First-principles data

HSE06, with r²SCAN's spin-orbit correction predicts that NaLiZn4In2Te8 in P-4 has a theoretical band gap in the photodiode of 1.40 eV.